Calculated properties

r²SCAN+rVV10 gives an AcI3(011) slab (Cmcm, no. 63) (remark: perhaps lowered by a distortion) a surface energy of 0.24 J/m^2.

r2SCAN meta-GGA predicts that the (100) surface of Mg2PtGa (F-43m) has a surface energy of 0.71 J/m^2.

DD-RSH-CAM with spin-orbit coupling gives Si2As2H7 (P-1, no. 2) a calculated DD-RSH-CAM E_g(min. direct) − E_g(fundamental) of 0.05 eV.

r2SCAN meta-GGA predicts that ZnInGaO4 (R3m, no. 160) has a ρ_calc of 6.40 g/cm3, an energy above the lowest-energy combination of other phases of 22 meV/atom and a crystal binding energy relative to isolated atoms of 4.46 eV/atom. In experiments on ZnInGaO4 (amorphous), the density is 5.9 g/cm³ (film, X-ray reflectivity).

r2SCAN meta-GGA predicts that CeThO4 (R-3m, no. 166) has a bulk modulus B_0 of 194 GPa.

r²SCAN+U predicts that LiCrSiO4 (Imma, no. 74) has a calculated smallest valence-to-conduction band separation at the same k-point of 3.83 eV.

r²SCANh predicts that BaMg2Bi2 (P-3m1, no. 164) has a calculated VBM–CBM gap of 1.42 eV.

r2SCAN meta-GGA predicts that a PdCu3Zn2(100) slab (C2, no. 5) has a surface energy of 1.21 J/m^2.

r²SCAN+rVV10 predicts that a TbYSb2(20-21) slab (P-3m1, no. 164) has an E_vac − E_F of 3.85 eV.

r²SCAN+rVV10 gives Hf20InC16Sb8 (P-3m1, no. 164) an E_form of -0.91 eV/atom.

HSE06 hybrid DFT gives Be2SiC2 (P42/nmc, no. 137) a calculated smallest valence-to-conduction band separation at the same k-point of 1.91 eV.

r2SCAN meta-GGA gives a LiAsTeO6(210) slab (P42nm, no. 102) (remark: may be polar) a surface energy of 1.22 J/m^2.

HSE06 hybrid DFT predicts that Hf2ZrSe6 (P-3m1, no. 164) has a calculated smallest valence-to-conduction band separation at the same k-point of 1.85 eV and a calculated band gap with SOC of 0.82 eV.

r2SCAN meta-GGA predicts that La5O2NS4 (C2/m) has a G-modulus of 40 GPa and a Young's modulus E of 103 GPa.

r2SCAN meta-GGA gives Hg2SnSiP4 (I-4, no. 82) a high-frequency dielectric constant ε_∞ (r2SCAN) of 13.20.

r²SCAN+rVV10 gives Cs4ZnSe3 (P-1, no. 2) an atomic volume of 41.6 A^3/atom.

r2SCAN meta-GGA gives Mg2CdS3 (Fdd2, no. 43) an E_form of -1.37 eV/atom.

r²SCAN+U gives YCuO2 (I41/amd, no. 141) an E_form of -2.59 eV/atom.

DD-RSH-CAM predicts that chalcopyrite BeSiP2 has a calculated VBM–CBM gap of 1.93 eV.

r²SCAN+rVV10 predicts that a Cs2Ag2TeS(001) slab (Pmma, no. 51) has an ionisation potential from a semi-local functional of 1.61 eV and a semilocal EA of 0.23 eV.

r2SCAN meta-GGA gives MgAuScO3 (R3m, no. 160) a ρ_calc of 6.64 g/cm3, an energy above the lowest-energy combination of other phases of 36 meV/atom and a crystal binding energy relative to isolated atoms of 5.52 eV/atom.

r²SCAN+rVV10 predicts that KScS2 (R-3m, no. 166) has a ρ_calc of 2.71 g/cm3 and a crystal binding energy relative to isolated atoms of 4.88 eV/atom.

HSE06 hybrid DFT gives OsSbP (Pmn21, no. 31) a calculated smallest valence-to-conduction band separation at the same k-point of 1.63 eV and a calculated band gap with SOC of 0.86 eV.

r2SCAN meta-GGA gives ZrCrSi (P4/nmm) a calculated VBM–CBM gap of 0.00 eV.